DFT results

* Fr2MnI6 in Fm-3m: PBEsol+U magnetic moment per atom 0.4 Bohr magnetons per atom
* CuNiO₂ in C2/m, No. 12: OFR2 magnetic moment per atom 0.2 Bohr magnetons per atom